Calculated properties

CH7N7O4 (Pc), -3% biaxial strain in the (001) plane by LDA (remark: doubtful) -> me* 6.07 m₀
Mo2W4Nb (Cm), +1.5% equibiaxial strain in (001) by PBEsol -> mean atomic volume 16 Å^3/atom
ZrTeBrI (R3m) by r2SCAN+D3(BJ) -> me* 1.66 m₀
VPt3S3Se5 (P3m1) by r2SCAN+D3(BJ) -> total magnetic moment per atom 0.1 μ_B/atom
Nb3CN2 (Immm) by r2SCAN+rVV10 -> average DOS within approximately ±0.2 eV of the Fermi level 0.343 states/eV per atom
Au2NiIn (I4/mmm) by SevenNet-l3i5 (machine-learned potential) -> elastic tensor component C44 18.54 GPa, isotropic Poisson ratio (VRH) 0.441, aggregate compressional wave velocity VP 3.391 km/s, S-wave velocity of the polycrystalline material 1.100 km/s, Debye temperature from elastic constants 144.2 K
Au6TaSb (P4/mmm), lattice fixed to that of TaPd6Sb by MACE-MPA-0 (machine-learned potential) -> elastic tensor component C44 45.19 GPa, isotropic Poisson ratio (VRH) 0.442, aggregate compressional wave velocity VP 4.216 km/s, S-wave velocity of the polycrystalline material 1.356 km/s, Debye temperature from elastic constants 181.4 K
PbHgSTe (R3m) by revTPSS -> mean atomic volume 35 Å^3/atom
H2TeNF5 (P21) by PBEsol+D3 -> me* 1.00 m₀
GaLuF6 (R-3) by PBEsol -> elastic tensor component C33 63.62 GPa, elastic tensor component C44 33.35 GPa, aggregate compressional wave velocity VP 2.939 km/s, S-wave velocity of the polycrystalline material 2.184 km/s, Debye temperature from elastic constants 283.1 K
Al6N5Sb (R3) by vdW-DF2 -> theoretical band gap 1.1 eV
MoGd2O2 (I4/mmm), +2% axial strain in the [001] direction by PBEsol -> mean atomic volume 19 Å^3/atom
ordered In0.25Ga0.75N (Pmm2) by PBEsol+D3(BJ) -> E_f -0.4 eV/atom
CuKCs4O2Se (P4/mmm) by DD-r2SCANH -> theoretical lowest direct bandgap 3.175 eV
Ba2CoAgN2 (Pmmm) by HSE06 -> mean atomic volume 21 Å^3/atom
Bi3NbO7 (C2221), +1.6% biaxial strain in the (010) plane by r²SCAN -> mean atomic volume 15 Å^3/atom
PbTe (P63/mmc), started as NiAs type by LDA -> bulk modulus 47 GPa [lab value: PbTe (cubic, Fm-3m): bulk modulus 41 GPa (polycrystal, 293 K)]
CuBaSeF (P4/nmm) by LDA -> hole effective mass mh* harmonically averaged over directions 0.630 m₀
manganese(III) sulfide (Mn2S3) (R-3c), -0.5% equibiaxial strain in (0001) by PBEsol+DMFT -> largest long-lived d-shell local moment in the paramagnetic state 2.110 μB, max. instantaneous d moment 2.676 μB
ZrAu3NaSe2S2 (Cmm2) by HSE06+BSE -> median photon energy hν for optical transitions 4.222 eV
Zr2Pt3S3Se7 (P3m1) by TM (remark: doubtful: it includes the strain energy of another functional's geometry) -> E_f -0.8 eV/atom
Sc2Bi2TeSe (P4mm), -1% biaxial strain in the (100) plane by HSE06 -> theoretical band gap 0.0 eV
Cr4GaTe4Se4 (F-43m) by r²SCAN (remark: doubtful: it includes the strain energy of another functional's geometry) -> E_f -0.3 eV/atom
Cu4Se (P-421c) by PBEsol -> theoretical band gap 0.0 eV
Be2KBO3H2 (R32), lattice fixed to that of KBe2BO3F2 by HSE06@PBE -> theoretical lowest direct bandgap 6.337 eV
C10H6Cl2AuI4N2 (P-1), -2% equibiaxial strain in (001) by r2SCAN+rVV10 -> average DOS within approximately ±0.4 eV of the Fermi level 0.112 states/eV per atom
MnCsSb (P4/nmm) by LDA (VWN) -> theoretical band gap 0.5 eV
C4H5IN2O (P-1), -4.5% equibiaxial strain in (010) by r2SCAN+D3(BJ)-ATM -> hole effective mass mh* harmonically averaged over directions 2.985 m₀, ΔE vs. the undeformed cell 4.695 meV per atom, mean biaxial stress (tension positive) -1.568 GPa
CsBaI3 (Cmcm) by HSE06 -> mean atomic volume 54 Å^3/atom
AgCsC2 (P42/mmc) by PBEsol -> mean atomic volume 29 Å^3/atom
CrBaS2 (P4/nmm), +3% equibiaxial strain in (001) by PBEsol -> total magnetic moment per atom 1.0 μ_B/atom
Y2SrBaO5 (P1) by HSE06 -> theoretical band gap 4.8 eV